an isolated neutral Zn–Br atom pair (lowest electronic state found, classical scattering, repulsive part of the potential, Zn projectile on a stationary Br target, lab-frame energy) was studied in scalar-relativistic r2SCAN (remark: not checked against measurements), where its stopping cross section due to elastic nuclear collisions at 182 eV equals 341 eV Å², its stopping cross section due to elastic nuclear collisions at 545 eV equals 643 eV Å², its stopping cross section due to elastic nuclear collisions at 1818 eV equals 1210 eV Å² and its stopping cross section due to elastic nuclear collisions at 5455 eV equals 1870 eV Å². Within transition-state theory on r2SCAN+rVV10, MoF6 adsorbed on a full inhibitor layer of ethanol (bound by EtOH + OH* → C2H5O* + H2O; 5.4 per nm²), less one molecule per cell, on a-Al2O3 with a surface OH coverage of 7.2 per nm² (supercell area 1.11 nm², p_gas = 10 Pa) (remark: not checked against measurements; one patch of a glass that a learned potential made; the slab has a lower form; with estimated vibrations) is found to have a log10(θ) at adsorption-desorption equilibrium for the intact molecule, 400 °C, reactions ignored of -8.4. Within PBEsol, (Sr, Zr)-codoped w-AlN with Sr on 12.5% and Zr on 12.5% of cation sites (zero pressure, one Al36Sr6Zr6N48 SQS) is found to have a κ_⊥ (static, perpendicular to c, fixed strain) of 11.03 and an ε_∥(0) for E ∥ c at fixed strain of 13.04. Within binary-encounter-Bethe (BEB) theory on Hartree-Fock orbitals with an ωB97M-V threshold, gaseous RhMe3 (name: trimethylrhodium) (remark: not checked against measurements; Hartree-Fock's electronic state may differ from DFT's) is found to have a Maxwellian electron-impact ionization rate coefficient at T_e = 2 eV of 6e-16 m³/s, a Maxwellian electron-impact ionization rate coefficient at T_e = 3 eV of 4e-15 m³/s, a Maxwellian electron-impact ionization rate coefficient at T_e = 5 eV of 2.3e-14 m³/s and a Maxwellian electron-impact ionization rate coefficient at T_e = 10 eV of 1.1e-13 m³/s. Within LAK on r2SCAN geometries, an O atom (bonded to 3 In and 1 Zn; 3.76 Å from the defect) at interstitial H (charge +1; as a hydroxyl; nearest metals In at 2.6 Å, In at 2.7 Å, Zn at 2.7 Å, Zn at 2.8 Å and Zn at 3.0 Å) in In-Ga-Zn oxide (amorphous, 2:1:2 metal atomic ratio) (remark: such values missed their lab check; a learned potential made the glass) is found to have an oxygen-17 quadrupolar coupling C_Q of -1.43 MHz. dysprosium-doped HfO2 in the polar Pca2_1 phase, Dy on 6.25% of cation sites with compensating V_O on 1.56% of O sites (zero pressure, one Hf30Dy2O63 SQS) was studied in r2SCAN+rVV10, where its Z*(Dy), mean equals 3.97 e, its Z*(Hf), mean equals 5.17 e and its Z*(O), mean equals -2.59 e. AlMe3 adsorbed on TiN(111), with a full layer of NH in the places of the next N (associative (non-dissociative) adsorption at 1.08 nm⁻²) was studied in r2SCAN+rVV10 (remark: not checked against measurements; an idealized termination; counts from the monomer, though the vapour can be largely dimers), where its adsorbate binding energy E_b (more negative = stronger binding) equals -1.00 eV. B_Ga in hexagonal gallium nitride (charge +1, spin 1/2, about C3v symmetry, nucleus: Ga with 4 N at 1.93 to 1.94 Å, 1.93 Å from the atom with the most spin, mean of 3 alike) was studied in HSE06, where its C_Q(⁶⁹Ga) equals 12.7 MHz, its asymmetry parameter η equals 0.04, its net unpaired spin inside the atomic Voronoi polyhedron equals -0.005 electrons, its spin-up minus spin-down s occupation in the atom's PAW sphere equals -0.006 electrons, its PAW-sphere p spin population of the atom equals -0.011 electrons and its atomic d spin population ρ_d (PAW sphere) equals 0.009 electrons. Mo–(CH3)3CN bond cleavage in Mo((CH3)3CN)Cl2*, yielding MoCl2* and (CH3)3CN*, on Mo(110) was studied in optB88-vdW//rev-vdW-DF2 (remark: the same calculation in rev-vdW-DF2 missed its lab check; a bond is so stretched that an adsorbate may be little more than its pieces), where its activation energy from the adsorbed reactant equals 0.50 eV. Within PBE0-D3(BJ)//ωB97X-D3(BJ), the gas-phase dissociative electron attachment e⁻ + SiOCl2 → SiOCl + Cl⁻ (remark: not checked against measurements) is found to have a thermodynamic threshold energy at 0 K of 0.73 eV. One impact of a neutral 50 eV Ar atom on amorphous SiO2 with 1.4 free OH per nm² (incident at 75° from the normal, on a line that passes 1.57 Å from O 0.6 Å below the top and 1.87 Å from O 0.4 Å below the top, slab at 0 K) was studied in r2SCAN molecular dynamics (remark: not checked against measurements; one trajectory, not a mean; a learned potential made the glass), where its N_broken (slab bonds, final) equals 0.00. Within rev-vdW-DF2, the dissociation of adsorbed CO2 into adsorbed CO and O on O-precovered Rh(211) (15.0 O atoms per nm²) (in-plane cell area 1.07 nm²) (remark: this method missed its lab check on clean surfaces' barriers; the surface itself rearranges; the barrier may be too high, as the path starts above the reactants' lowest state; the layer rearranges into a higher form than its reference, and a lower one may exist; the search may have missed a lower arrangement of the layer) is found to have an activation energy from the adsorbed reactant of 2.50 eV. B_C–B_Si in beta-silicon carbide (ground-state configuration in each charge state) was studied in HSE06 (remark: it may have changed its form; not checked against measurements), where its defect level E(+1/0) − E_v in the most stable orientation, uniaxially stressed along [110] to -1% strain equals 0.023 eV. 3C-SiC (F-43m) with Bi on 6.25% of the C sites (3.0×10²¹ cm⁻³) (periodic array of neutral dopants, at the undoped r2SCAN lattice, no spin-orbit coupling) was studied in LAK on r2SCAN geometries (remark: the same calculation in HSE06 missed its lab check; the mass is rough, as the band is strongly mixed), where its conduction-electron optical mass m_opt equals 0.386 m₀ and its bare plasma frequency ω_p equals 3.29 eV. SiCl2F* → SiCl2* + F* on the Si-terminated (10-11) surface of hexagonal MoSi2 was studied in rev-vdW-DF2, where its F–Si distance in the transition state, breaking bond equals 1.99 Å, its rigid-slab imaginary frequency at the first-order saddle point, given as a positive number equals 78 cm⁻¹, its Q_ads^TS (Bader, net) equals -0.69 e and its zero-point energy contribution to the forward activation barrier equals -0.02 eV. Within r2SCAN-D4//ωB97X-D3(BJ), the gas-phase dissociation PCl2(NHtBu) → PCl(NHtBu) + Cl (remark: not checked against measurements) is found to have a bond strength (BDE, 0 K) of 3.42 eV. Within r2SCAN+rVV10, the removal of one surface atom as H2O(g) on rearranged, otherwise clean β-Ga2O3(010) slab with HF adsorbed at an areal density of 15.3 nm⁻² (surface area of 1.37 nm² per cell) (remark: not checked against measurements; a rebuilt layer, which a real surface needn't reach; an upper bound) is found to have an E_rem, lowest value among the sites found, any ligands sourced from the surface of 0.86 eV. Within B2GP-PLYP-D3(BJ)//ωB97X-D3(BJ), the gas-phase ion-pair formation e⁻ + ZnF(acac) → Zn(acac)⁺ + F⁻ + e⁻ (acac: acetylacetonato) (remark: not checked against measurements) is found to have a thermodynamic threshold energy at 0 K of 8.73 eV. one additional F atom incorporated in an amorphous TiN matrix (in one cell, at the highest saddle of the easiest endless path, with nearby atoms Ti 1.94, Ti 2.05, N 2.16, Ti 2.25 Å away) was studied in r2SCAN (remark: a learned potential made the glass), where its q_Bader(F) equals -0.80 e, its approximate partial volume of F equals 6.4 Å³, its change in the cell's magnetic moment on adding F equals 1.06 μB and its maximum atomic displacement in the host (occurring for N) equals 1.20 Å. Within ωB97M-V/SMD//B3LYP-D4, P–O bond cleavage in PO(OH)2-OSi(OH)3 (phosphosilicate glass model cluster) via acidic hydrolysis with aqueous H3O⁺ (3 additional explicit water molecules, 1 M etchant, associative mechanism) (remark: this method missed its lab check; in ωB97M-V/SMD it lies below a neighboring minimum, so is no barrier from that side; probably too high, as the hydronium must stay beside the bond) is found to have a ΔG at 25 °C from the separated reactants to the first transition state (P–O bond formation with hydrogen transfer) of 105.5 kJ mol⁻¹. Within PBE0-D3(BJ), the gas-phase reaction Cu(nacnac)(N2) → Cu(nacnac) + N2 (nacnac: N,N'-dimethyl-2,4-pentanediiminato) (remark: this method missed its lab check) is found to have a BDE at 298 K of 62.0 kJ mol⁻¹ and an entropy change of the reaction at 298 K and 1 bar of 138 J/(mol K). Within RPBE//rev-vdW-DF2, RuCl(CO)3* → RuCl(CO)2* + CO* on Ru(0001) (remark: this method puts whole depositions too far uphill) is found to have a ΔE_rxn (species adsorbed separately) of -0.11 eV. A Ga atom (bonded to 5 O; 3.32 Å from the defect) at interstitial H (charge -1; as a hydroxyl; nearest metals Zn at 2.6 Å, Ga at 2.6 Å, Ga at 2.7 Å, In at 3.3 Å and In at 3.3 Å) in In-Ga-Zn oxide (amorphous, 1:3:2 metal atomic ratio) was studied in HSE06 on r2SCAN geometries (remark: such values missed their lab check; a learned potential made the glass; metals trap two of the electrons, and in HSE06 such forms are almost never as stable as charge +1), where its nuclear quadrupole coupling constant C_Q of ⁷¹Ga equals 23.8 MHz. the gas-phase reaction V(OiPr)4 + H2O → V(OH)(OiPr)3 + iPrOH was studied in ωB97M-V//PBE0-D3(BJ) (remark: not checked against measurements; the saddle lies below the separated products; the barrier from the reactants' complex may be much higher), where its single-step enthalpy barrier at 298 K from separated reactants equals 15.5 kJ mol⁻¹, its single-step activation free energy from separated reactants at 298 K and 1 bar equals 65 kJ mol⁻¹, its single-step activation free energy from separated reactants at 500 K and 1 bar equals 98 kJ mol⁻¹ and its single-step activation free energy from separated reactants at 700 K and 1 bar equals 130 kJ mol⁻¹.